Computed values

crystal & space group & case & measured & functional & remark & calculated band gap E$_g$ [eV] \\
\hline
orthorhombic BaSrTa$_2$O$_6$ & Amm2 & - & - & PBE & - & 0.00 \\
orthorhombic osmium diselenide & Pnnm & - & - & GW (G0W0 from PBE) & - & 0.28 \\
cubic barium titanate & - & -2% biaxial strain in the (111) plane & unstrained BaTiO3 (Pm-3m): band gap 3.41 eV (thermal gap from high-temperature equilibrium conductivity (above 600 C), conductivity minimum vs PO2) & GLLB-SC & - & 3.65 \\
tetragonal Rb$_3$NbSe$_4$ & I-42m & at 1.5 GPa & - & PBE & - & 2.00 \\
O1-nickel dioxide & - & - & - & r2SCAN0 & - & 3.33 \\
SiGe7 & Amm2 & +3.6% shear strain between [100] and [010] & - & GFN1-xTB (tight binding) & doubtful: so small a gap may close between the k-points & 0.03 \\
K2HfF6 & C2/c & - & - & LDA & - & 6.45 \\
tetragonal Fe$_7$CoPdNi$_5$ & P4mm & - & - & WC & - & 0.00 \\